Calculated properties

compound & system & theory & remark & energy change on moving the solute from a substitutional site in bulk Mo to the segregation site [eV] \\
\hline
Si at the Σ9 (114)[1-10] symmetric tilt grain boundary in bcc Mo & substituting for Mo 1.9 Å from the boundary plane, one solute atom per 0.84 nm² & r2SCAN meta-GGA & this method missed its lab check & -0.17 \\